DFT results

When Rh(acac)3 adsorbed on Rh(211) precovered with 0.6 CH3 per nm² (1.78 nm² cell, acac: acetylacetonate) is calculated with rev-vdW-DF2, the minimum adsorbate–surface C–Rh distance is 2.15 Å, the minimum adsorbate–surface O–Rh distance is 2.08 Å, the maximum C–C bond distance in the adsorbate is 1.51 Å, the max. Rh-O bond length (adsorbate) is 2.03 Å and the max. C-O bond length (adsorbate) is 1.38 Å.